First-principles data

Formula & Space group & Case & Functional & Remark & Result \\
\hline
zinc-blende InAs & F-43m & interstitial Mg, charge +2 & DFT-PBEsol & the host's gap nearly or wholly closes in this functional & stretching force constant between Mg and As (the 4 nearest As) 2.6 eV/Å²; stretching force constant between Mg and In (the 6 nearest In) 1.4 eV/Å² \\
amorphous SiO2 with 4.1 OH per nm² & - & band of the symmetric Si-O stretch of O bonded to two Si (mixed with the motion of the slab's own bonds; rock of CH2 bonded to C and Si; one mode per cell) at the reacting site before the step O-H* + O-Si(nPr)Cl2* → (O)2Si(nPr)Cl* + HCl (earlier: Si(nPr)Cl3 binds at O-H and loses Cl as HCl), 1.5 nm² cell & DFT-PBEsol & not checked against measurements; one small patch, and a learned potential made the glass; less sure, as it couples to atoms that were held; rough, from few k-points & infrared intensity (per cell, summed over both in-plane directions) 210 km/mol \\
bilayer of α-In2Se3-type In2Te3 (fourfold side down) in AbBcA BcCaB stacking & - & stacking sequence read from the bottom up, capital letters denote anions & rev-vdW-DF2 with spin-orbit coupling & not checked against measurements; rough, as the gap is nearly or fully closed; a layer's own planes slip at some shifts, so it may keep its form only by symmetry & valence band maximum relative to the vacuum above (at Γ) -5.484 eV; share of the valence band maximum on layer 1 from the bottom 72 %; share of the valence band maximum on layer 2 from the bottom 28 %; conduction band minimum relative to the vacuum above (at Γ) -5.468 eV; share of the conduction band minimum on layer 1 from the bottom 0.00 %; share of the conduction band minimum on layer 2 from the bottom 100 % \\
GaSb (F-43m) with 6.25% of the Sb atoms replaced by Ge (1.1×10²¹ cm⁻³) & - & periodic dopant array, charge state q = 0, cell fixed to the undoped r2SCAN+rVV10 lattice, no SOC & LAK on r2SCAN geometries & not checked against measurements & dopant scattering potential for holes (rms matrix element times cell volume, between states 0.73 Å⁻¹ apart and 0.32 eV from the band edge) 38 eV Å³ \\
gallium zinc oxide (amorphous, 5 Ga per 1 Zn) & - & Ga atom (with a share of the trapped electrons; neighbours O at 1.89, 1.90 and 1.94 Å; nearest metal Ga at 2.49 Å; 1.51 Å from the defect) at an O vacancy (charge 0; the missing O was bonded to 3 Ga; nearest metals Ga at 1.5 Å, Ga at 1.5 Å, Ga at 2.4 Å, Ga at 2.9 Å and Ga at 3.3 Å) & DFT-r2SCAN & a learned potential made the glass & gain of s electrons in the atom's sphere (relative to the same atom without the defect) 0.10 \\
bare CoSi2(111), ending in a Si-Co-Si trilayer & - & ordered monolayer of the amine C12H27N (R-NH2 → RNH2*, R = dodecyl), 5.47 × 10¹⁴ molecules/cm², 2 per cell & r2SCAN+rVV10 on rev-vdW-DF2 geometries & not checked against measurements; not every molecule is bonded to the surface & reaction energy per molecule (from the uncoated surface and the gas, negative if favourable) -1.21 eV \\
aqueous reaction of HF2⁻ and NH4⁺ with Si(NH2)(OH)2-NHSiH3 (a model cluster for Si3N4) that breaks the Si–N bond & - & 3 additional explicit water molecules, 1 M preassociated etchant, associative pathway & r2SCAN-D4/SMD//B3LYP-D4 & this method missed its lab check; the change with temperature is unreliable; probably overstates the barrier, as another protonated group would leave first; ωB97M-V's Si-N barriers are far below those from measured etch rates & log10 of the Eyring rate per bond in s⁻¹ (80 °C, 1 mol/L of preassociated etchant) 7.1 \\
indium gallium oxide (amorphous, 1 In per 1 Ga) & - & In atom (bonded to 5 O at 2.08 to 2.20 Å), undefected host, quenched structure no. 6 & HSE06 on r2SCAN geometries & such values missed their lab check, which had only other elements; a learned potential made the glass & quadrupole coupling C_Q of ¹¹⁵In -134 MHz \\
aluminum nitride & - & vacancy–C defect pair (V_Al–C_N), overall spin moment 0 μB when the defect charge is -2, 1 μB when it is -3, metastable arrangement when it is -2 & DFT-HSE06 & the pair isn't bound at some charges & mass-weighted displacement ΔQ between the charge states (-2/-3) 1.33 amu^½ Å; largest displacement of an atom between the charge states (-2/-3) 0.15 Å \\
indium gallium oxide (amorphous, 1 In per 5 Ga) & - & In atom (bonded to 5 O; 3.12 Å from the defect) at interstitial H (charge -1; as a hydroxyl; nearest metals Ga at 2.6 Å, Ga at 2.7 Å, Ga at 2.8 Å, Ga at 2.9 Å and Ga at 3.0 Å) & DFT-r2SCAN & not checked against measurements; a learned potential made the glass; metals trap two of the electrons, and in HSE06 such forms are almost never as stable as charge +1; includes a lasting rearrangement of the glass; without the cell's charged background, about 0.2 eV higher per unit of positive charge; with the core hole its sign may differ & initial-state In 1s binding-energy shift (relative to its element's mean in the defect-free film) 0.23 eV; initial-state In 1s binding-energy shift (relative to the same atom without the defect) -0.13 eV \\
polar Pca2₁ HfO2 with cation-site fractions of 6.25% Mg and 12.5% Nb & - & relaxed lattice parameters and positions (zero stress), one Hf26Nb4Mg2O64 SQS, no configurational averaging & r2SCAN+rVV10 & - & mean Bader charge of Nb 2.88 e; mean Bader charge of Hf 2.73 e; mean Bader charge of Mg 1.78 e; mean Bader charge of O -1.34 e \\
CH3NH2(ads) → CH3(ads) + NH2(ads) on ScSi(010) (Sc/Si termination, cell axes c < a < b) & - & - & rev-vdW-DF2 & - & C-N distance in the transition state (breaking bond) 2.17 Å; magnitude of the transition state's imaginary frequency (rigid slab) 476 cm-1; net Bader charge on the adsorbate in the transition state -0.62 e; zero-point correction to the forward barrier -0.20 eV \\